{"compound": "a Si vacancy near the interface of SiO2 on relaxed Si0.25Ge0.75(001)", "system": "0.2 Å into the amorphous SiO2 from interface 1, at a site bonded to 2 O + 2 Si", "method": "HISS", "remark": "one site in one model; a metastable level in HSE06; the defect moves or rebonds away from this site; includes a wider rearrangement of the stack; not converged with the cell's size; the same calculation in HSE06 missed its lab check", "ε(-1/-2) − E_VBM, Si₀.₂₅Ge₀.₇₅ [eV]": 0.88}